First-principles data

## In5As4Sb (space group I-4m2), +1.5% shear strain between [100] and [001]
GGA-PBEsol results
energy relative to the unstrained cell: 0.655 meV/atom
shear stress: 0.477 GPa

## InAlO3 (space group Cm), +1.6% biaxial strain in the (010) plane, other dimensions held
PET-OMAD-S (machine-learned potential) results
energy relative to the unstrained cell: 6.139 meV/atom
mean in-plane stress, positive in tension: 5.309 GPa

## Mo3Ag (space group #10), uniaxially strained by +3% along [100]
EAM (force field) results
energy relative to the unstrained cell: 10.04 meV/atom
uniaxial stress, positive in tension: 6.508 GPa

## Mg2ZnHgSTe3 (space group #25), ε_biax = -1% in the (001) plane
MACE-MPA-0 (machine-learned potential) results
energy relative to the unstrained cell: 0.836 meV/atom
mean in-plane stress, positive in tension: -0.434 GPa

## MgZnO2 (space group #12), uniaxially strained by +3% along [010]
MACE-MPA-0 (machine-learned potential) results
energy relative to the unstrained cell: 5.923 meV/atom
uniaxial stress, positive in tension: 6.149 GPa

## ZrCl4 (space group #13), uniaxial [010] strain of -4.5%, laterally clamped
MACE-MPA-0+D3(BJ) (machine-learned potential) results
energy relative to the unstrained cell: 4.582 meV/atom
uniaxial stress, positive in tension: -1.267 GPa

## Al6P5N (space group #157), +2.4% biaxial strain in (0001), no Poisson relaxation
GGA-PBEsol results
energy relative to the unstrained cell: 14.96 meV/atom
mean in-plane stress, positive in tension: 5.235 GPa

## SiGe5N8 (space group #6), uniaxially strained by +0.75% along [001]
GGA-PBEsol results
energy relative to the unstrained cell: 0.472 meV/atom
uniaxial stress, positive in tension: 1.677 GPa

## alpha2-Ti3Ga, uniaxially strained by -0.75% along [11-20]
GGA-PBEsol results
energy relative to the unstrained cell: 0.253 meV/atom
uniaxial stress, positive in tension: -0.893 GPa

## cubic LaAlO3 (space group #221), ε_biax = +3% in the (110) plane
GGA-PBEsol results
energy relative to the unstrained cell: 24.90 meV/atom
mean in-plane stress, positive in tension: 12.06 GPa

## TaWMo6 (space group #6), ε_biax = -0.5% in the (001) plane
PET-OMAD-S (machine-learned potential) results
energy relative to the unstrained cell: 0.895 meV/atom
mean in-plane stress, positive in tension: -1.806 GPa

## RuFe2Ni (space group #123), uniaxial [001] strain of +3%, laterally clamped
GGA-PBEsol results
remark: doubtful
energy relative to the unstrained cell: 9.769 meV/atom

## Si7C (space group #12), ε_biax = +2.25% in the (001) plane
MACE-MPA-0 (machine-learned potential) results
energy relative to the unstrained cell: 8.532 meV/atom
mean in-plane stress, positive in tension: 3.361 GPa

## Ti4CN3 (space group #47), ε_biax = +4.5% in the (001) plane
GFN1-xTB (tight binding) results
energy relative to the unstrained cell: 48.41 meV/atom
mean in-plane stress, positive in tension: 16.77 GPa

## PtCu (space group #99), uniaxial [100] strain of -4.5%, laterally clamped
MEAM (force field) results
energy relative to the unstrained cell: 29.00 meV/atom
uniaxial stress, positive in tension: -16.77 GPa

## Cd3ZnSe4 (space group #8), ε_biax = +1% in the (010) plane
SevenNet-0 (machine-learned potential) results
energy relative to the unstrained cell: 1.170 meV/atom
mean in-plane stress, positive in tension: 0.670 GPa

## HfO2 (space group #137), +3% biaxial strain in (001), no Poisson relaxation
rSCAN results
energy relative to the unstrained cell: 37.06 meV/atom
mean in-plane stress, positive in tension: 17.54 GPa

## β-Ge3N4, uniaxially strained by -1.5% along [1-100]
PET-OMat-S+D3(BJ) (machine-learned potential) results
energy relative to the unstrained cell: 1.812 meV/atom
uniaxial stress, positive in tension: -3.073 GPa

## Sc2AlN3 (space group #139), ε_biax = +1.2% in the (110) plane
GGA-PBE results
energy relative to the unstrained cell: 3.723 meV/atom
mean in-plane stress, positive in tension: 4.740 GPa

## cubic SrTiO3 (space group #221), -4.5% biaxial strain in (111), no Poisson relaxation
rigid-ion Morse (force field) results
energy relative to the unstrained cell: 73.46 meV/atom
mean in-plane stress, positive in tension: -24.23 GPa

## BaAuInAs2 (space group #156), uniaxial [0001] strain of +3%, laterally clamped
MACE-MPA-0 (machine-learned potential) results
energy relative to the unstrained cell: 3.852 meV/atom
uniaxial stress, positive in tension: 1.413 GPa

## BN (space group #42), uniaxially strained by -1% along [010]
vdW-DF-cx results
energy relative to the unstrained cell: 0.137 meV/atom
uniaxial stress, positive in tension: -0.514 GPa

## Al2PSb (space group #156), uniaxially strained by -2% along [11-20]
GGA-PBEsol results
energy relative to the unstrained cell: 3.068 meV/atom
uniaxial stress, positive in tension: -1.995 GPa

## Ge3Si (space group #12), ε_biax = -1.6% in the (100) plane
GGA-PBEsol results
energy relative to the unstrained cell: 6.694 meV/atom
mean in-plane stress, positive in tension: -3.072 GPa